SevenNet-0 (machine-learned potential) gives Al5Cu2AgNi2 (C2/m, no. 12) (+1.2% biaxial strain in the (010) plane) an energy relative to the unstrained structure of 1.866 meV/atom and an average in-plane normal stress (+ tensile, − compressive) of 1.688 GPa.